DFT results

V2Pt9Al (P4/mmm) | DFT-r2SCAN | formation enthalpy -0.60 eV per atom